DFT results

DFT (PBEsol) predicts that the (1 0 0) surface of Cd₆S₅Te (space group C2) (6.3 Å film) has a theoretical E_g (direct) of 1.499 eV.